Simulation summary

Pt5AuZn2 [Pbam], neutral gold-on-platinum antisite defect (AuPt) (site 1 of 3), 32-atom supercell; DFT-r2SCAN; mean outward NN displacement Δr around the defect: 0.024 Å; maximum host-atom displacement Δr_max: 0.042 Å
W2V2S5Te3 [Pm], neutral tungsten-on-vanadium antisite defect (W_V) (5-fold site), 24-atom supercell; r2SCAN+D3(BJ); mean outward NN displacement Δr around the defect: 0.037 Å; maximum host-atom displacement Δr_max: 0.071 Å
MgCdZn4Te6 [P3m1], neutral vacant cadmium site (VCd), 48-atom supercell; DFT-r2SCAN; mean outward NN displacement Δr around the defect: -0.276 Å; maximum host-atom displacement Δr_max: 0.290 Å
Ga6Al2AsSb7 [P3m1], neutral Ga-on-Al antisite (site 1 of 2), 48-atom cell; DFT-r2SCAN; mean outward NN displacement Δr around the defect: -0.012 Å; maximum host-atom displacement Δr_max: 0.012 Å
KVCl6 [F-43m], neutral vacant potassium site (Va_K), 32-atom supercell; DFT-r2SCAN; mean outward NN displacement Δr around the defect: -0.010 Å; maximum host-atom displacement Δr_max: 0.111 Å
TaRuB [Pmma], neutral vacant tantalum site (VTa) (11-fold site), 36-atom supercell; DFT-r2SCAN; mean outward NN displacement Δr around the defect: -0.007 Å; maximum host-atom displacement Δr_max: 0.054 Å
C14 Laves phase Na2Ba [P63/mmc], neutral vacant sodium site (VNa) (site 1 of 2), 36-atom supercell; DFT-r2SCAN; mean outward NN displacement Δr around the defect: -0.075 Å; maximum host-atom displacement Δr_max: 0.075 Å
ScFe4Si2 [P42/mnm], neutral vacant silicon site (VSi), 28-atom supercell; DFT-PBEsol; mean outward NN displacement Δr around the defect: -0.072 Å; maximum host-atom displacement Δr_max: 0.158 Å
Ti5NbIr6 [Immm], neutral vacant titanium site (VTi) (next to 8 Ir, 2 Nb and 2 Ti), 24-atom supercell; DFT-r2SCAN; mean outward NN displacement Δr around the defect: -0.038 Å; maximum host-atom displacement Δr_max: 0.365 Å
Sn3PtS7Te [R3m], neutral vacant tin site (VSn), 24-atom supercell; DFT-HSE06; mean outward NN displacement Δr around the defect: -0.285 Å; maximum host-atom displacement Δr_max: 2.301 Å
MgPt6Sn [P4/mmm], neutral vacant platinum site (VPt) (next to 2 Mg, 8 Pt and 2 Sn), 32-atom supercell; DFT-r2SCAN; mean outward NN displacement Δr around the defect: -0.051 Å; maximum host-atom displacement Δr_max: 0.152 Å
Mg2NiGa8 [P4/mmm], neutral Ga vacancy (site 1 of 3), 33-atom cell; DFT-r2SCAN; mean outward NN displacement Δr around the defect: -0.153 Å; maximum host-atom displacement Δr_max: 0.942 Å
Chevrel-phase YMo6S8, neutral vacant sulfur site (VS) (next to 3 Mo and 1 Y), 30-atom supercell; DFT-r2SCAN; mean outward NN displacement Δr around the defect: 0.018 Å; maximum host-atom displacement Δr_max: 0.074 Å
In2GaAl3Sb6 [P3m1], neutral vacant indium site (VIn) (site 1 of 2), 36-atom supercell; DFT-r2SCAN; mean outward NN displacement Δr around the defect: -0.412 Å; maximum host-atom displacement Δr_max: 0.488 Å
W2Mo2Se3Te5 [P3m1], neutral vacant selenium site (VSe) (site 3 of 3), 36-atom supercell; r2SCAN+rVV10; mean outward NN displacement Δr around the defect: -0.131 Å; maximum host-atom displacement Δr_max: 0.145 Å
BaThP2O8 [C2/c], neutral O vacancy (site 2 of 4), 48-atom cell; DFT-r2SCAN; mean outward NN displacement Δr around the defect: -0.217 Å; maximum host-atom displacement Δr_max: 0.235 Å